Simulation summary

Pt7Li (Fm-3m) was studied in DFT (PBEsol), where its electronic MFP λ<sub>e</sub> (T = 300 K) equals 6.693 nm. rock-salt YS was studied in DFT (PBEsol), where its electronic MFP λ<sub>e</sub> (T = 300 K) equals 5.158 nm. W (Im-3m) was studied in DFT (PBEsol), where its electronic MFP λ<sub>e</sub> (T = 300 K) equals 17.08 nm. L12 Al<sub>3</sub>Sc was studied in r2SCAN meta-GGA, where its electronic MFP λ<sub>e</sub> (T = 300 K) equals 22.73 nm. rock-salt SnAs (Fm-3m) (at 4.5 GPa) was studied in DFT (PBEsol), where its electronic MFP λ<sub>e</sub> (T = 300 K) equals 16.32 nm. Within DFT (PBEsol), fcc Ir is found to have an electronic MFP λ<sub>e</sub> (T = 300 K) of 9.127 nm. Within DFT (PBEsol), rock-salt ScS (Fm-3m) is found to have an electronic MFP λ<sub>e</sub> (T = 300 K) of 3.144 nm. Within r2SCAN meta-GGA, rock-salt LaTe is found to have an electronic MFP λ<sub>e</sub> (T = 300 K) of 4.877 nm.